First-principles data

Cl5MgRbZn (space group C2/c) / r2SCAN+rVV10 / energy separation between the two highest valence bands 0.00 eV
TlBi2NpO8 (space group C2/m) / r2SCAN shifted to the HSE06 gap with spin–orbit coupling / long-wavelength limit of the optical refractive index n∞ 2.61 / optical dielectric constant 6.79 / real refractive index (589 nm) 2.66 / optical birefringence (λ → ∞) 0.463 / 589 nm birefringence 0.285 / absorption threshold for vertical transitions at α = 1 μm⁻¹ 1.52 eV